{"formula": "YRuZn", "sg": "Imma, no. 74", "xc": "r2SCAN", "Y 4d partial density of states at the Fermi level per eV per Y atom": 0.69, "Ru 4d partial density of states at the Fermi level per eV per Ru atom": 0.69, "Zn 3d partial density of states at the Fermi level per eV per Zn atom": 0.018}
{"formula": "ScMg₂CBi", "sg": "P4/mmm, no. 123", "xc": "r2SCAN", "N(E_F) including spin-orbit coupling [per eV per atom]": 0.09}
{"formula": "NaScSeS", "sg": "R3m, no. 160", "xc": "r2SCAN shifted to the HSE06 gap", "refractive index in the long-wavelength limit": 2.40, "high-frequency dielectric constant ε_∞": 5.74, "n at 589 nm": 2.57, "long-wavelength birefringence": 0.184, "birefringence at 589 nm": 0.265, "direct absorption onset at α = 1 μm⁻¹ [eV]": 3.22}
{"formula": "K₃Ag₂MnBr₉", "sg": "P3̄m1, no. 164", "xc": "HSE06", "calculated electronic band gap [eV]": 0.00}
{"formula": "YRh7", "sg": "Fm-3m", "xc": "r2SCAN", "small-sphere absorption in water over the 400–700 nm range [μm²/μm³]": 10, "small-sphere absorption in water over the 700–1350 nm range [μm²/μm³]": 1.8}
{"formula": "Ti₄InC₂S", "sg": "P6̄m2, no. 187", "xc": "r2SCAN", "per-atom electron population of the occupied C(2p) states": 3.4, "normalized first moment of the occupied C 2p projected density of states about E_F [eV]": -3.54, "per-atom electron population of the occupied S(3p) states": 4.6, "normalized first moment of the occupied S 3p projected density of states about E_F [eV]": -5.10}
{"formula": "Na₂PbGeCl₆", "sg": "R3, no. 146", "xc": "r2SCAN+rVV10", "EFG V_zz (Pb) [×10²¹ V/m²]": -9.06, "lead electric field gradient (EFG) asymmetry parameter": 0.00, "EFG V_zz (Ge) [×10²¹ V/m²]": -4.05, "germanium electric field gradient (EFG) asymmetry parameter": 0.00, "absolute value of the nuclear quadrupole coupling constant of germanium [MHz]": 19.2, "highest Ge NQR frequency [MHz]": 3.20}
{"formula": "NaCaMoF₆", "sg": "P3̄1c, no. 163", "xc": "r2SCAN+U shifted to the HSE06 gap", "refractive index in the long-wavelength limit": 1.51, "high-frequency dielectric constant ε_∞": 2.28, "n at 589 nm": 1.52, "long-wavelength birefringence": 0.040, "birefringence at 589 nm": 0.042, "Abbe coefficient": 60}
{"formula": "Hf₆PtBi₂", "sg": "P6̄2m, no. 189", "xc": "r2SCAN", "per-atom electron population of the occupied Hf(5d) states": 3.1, "normalized first moment of the occupied Hf 5d projected density of states about E_F [eV]": -2.07, "per-atom electron population of the occupied Pt(5d) states": 8.7, "normalized first moment of the occupied Pt 5d projected density of states about E_F [eV]": -4.70, "per-atom electron population of the occupied Bi(6s) states": 1.5, "normalized first moment of the occupied Bi 6s projected density of states about E_F [eV]": -12.16}
{"formula": "RhTeI", "sg": "P2₁/m, no. 11", "xc": "r2SCAN+rVV10", "E_above_hull [meV/atom]": 7, "cohesive energy [eV atom⁻¹]": 3.68, "crystal density [g/cm3]": 7.11, "spin-orbit-corrected formation energy per atom [eV atom⁻¹]": -0.405}
{"formula": "Pt₂GaSn", "sg": "P6̄m2, no. 187", "xc": "r2SCAN", "reflectivity (450 nm) [%]": 49, "reflectivity (550 nm) [%]": 59, "reflectivity (633 nm) [%]": 59, "reflectivity (650 nm) [%]": 59}
{"formula": "FePt₂Zn", "sg": "I4/mmm, no. 139", "xc": "r2SCAN", "distance between the nearest iron and platinum atoms [angstrom]": 2.67, "distance between the nearest platinum and zinc atoms [angstrom]": 2.67}
{"formula": "ZrTiMoCu", "sg": "F-43m", "xc": "r2SCAN", "bare conduction-electron plasma energy E_p [eV]": 4.44, "position of the lowest plasmon resonance [eV]": 14.53, "plasmonic figure of merit −ε′/ε″ at 633 nm": 0.18, "α_s (opaque sample) [%]": 37, "fraction of daylight transmitted by a 10-nm-thick film [%]": 21, "avg. Im ε_inter for λ from 800 to 2500 nm": 55}
{"formula": "Hf₂MnPd", "sg": "Fm3̄m, no. 225", "xc": "r2SCAN", "average Bader volume of Hf [Å3]": 14.2, "average Bader volume of Mn [Å3]": 17.7, "average Bader volume of Pd [Å3]": 21.1}
{"formula": "LaMg₉Al₂", "sg": "I4₁/amd, no. 141", "xc": "r2SCAN", "heat of formation [eV atom⁻¹]": -0.07}
{"formula": "NbV₂Sb", "sg": "P4₂/mmc, no. 131", "xc": "r2SCAN", "abs(m_spin) on V (SOC) [Bohr magnetons]": 0.68}
{"formula": "La₂RuAl₃", "sg": "P6₃/mmc, no. 194", "xc": "r2SCAN", "shear modulus of elasticity [GPa]": 47.8, "elastic modulus [GPa]": 120, "Poisson's coefficient ν": 0.26, "crystal density [g/cm3]": 6.02, "bulk modulus (K) [GPa]": 81.0, "Ranganathan–Ostoja-Starzewski anisotropy index": 0.29}
{"formula": "YMnAl", "sg": "Pnma, no. 62", "xc": "r2SCAN", "mean atoms-in-molecules (AIM) charge on Y [e]": 1.53, "mean atoms-in-molecules (AIM) charge on Mn [e]": -0.68, "mean atoms-in-molecules (AIM) charge on Al [e]": -0.85}
{"formula": "SrAg₂GeO₄", "sg": "I222, no. 23", "xc": "r2SCAN", "remark": "elastically unstable", "crystal density [g/cm3]": 6.22}
{"formula": "PrNb₃O₉", "sg": "P2₁/c, no. 14", "xc": "r2SCAN", "effective electron mass in the b direction [m₀]": 1.1, "m_e* (20° from [001]) [m₀]": 1.5, "effective mass of conduction electrons along a direction inclined 20° to the reciprocal lattice vector a* [m₀]": 3.4}
{"formula": "Ca₃Au₃In", "sg": "C2/m, no. 12", "xc": "r2SCAN", "average volume per atom [Å³ per atom]": 25.2}
{"formula": "BaPt6Si4", "sg": "P1", "xc": "r2SCAN", "reflectivity (450 nm) [%]": 45, "reflectivity (550 nm) [%]": 47, "reflectivity (633 nm) [%]": 52, "reflectivity (650 nm) [%]": 53}
{"formula": "KZn₄As₃", "sg": "R3̄m, no. 166", "xc": "r2SCAN shifted to the HSE06 gap", "calculated onset energy in excess of the band gap E_g [eV]": 0.83, "direct absorption onset at α = 10 μm⁻¹ [eV]": 1.90, "absorption coefficient at 589 nm from direct transitions [per μm]": 27, "ideal PCE at 0.5 μm absorber thickness (direct transitions only) [%]": 14.4}
{"formula": "Mg₂TiRh₃", "sg": "P4/mmm, no. 123", "xc": "r2SCAN", "ρλ product along the least favorable axis [×10⁻¹⁶ Ω m²]": 15.9}